Simulation summary

1. AgEuO₈W₂ (C2/m, #12): r2SCAN enthalpy of formation -2.3 eV atom⁻¹